Calculated properties

## Bi$_4$Sb$_2$S$_2$Te$_7$, two-dimensional crystal
r²SCAN results
remark: doubtful
ionization energy: 5.60 eV

## monoclinic ordered MgAl$_{0.5}$Ga$_{1.5}$Te$_4$ in C2
MACE-MPA-0+D3(BJ) (machine-learned potential) results
shear modulus (Hill average): 15.83 GPa
Young's modulus (Hill average): 41.24 GPa
highest zone-centre vibration of the computed cell: 319.0 cm⁻¹
energy of mixing from MgGa2Te4 and MgAl2Te4 in the I-4 structure: 0.278 meV/atom
Poisson's ratio (Hill average): 0.303
longitudinal speed of sound in a polycrystal: 3.385 km/s